DFT results

formula, space group, theory, result
LiAgGaF5, C2/c, r2SCAN, energy above the ground-state hull 7 meV/atom; cohesive energy Ec 4.02 eV atom⁻¹; D_calc 4.61 g cm⁻³
SrCa7Mn6Ti2O22, P1, HSE06, computed energy band gap 0.00 eV